Calculated properties

## clean Si(001)-2×1, neutral Bi atom on Si's site, 2.36 nm² cell
r2SCAN+rVV10 results
remark: this method missed its lab check
energy of the atom in the sixth layer relative to the ninth layer: -0.14 eV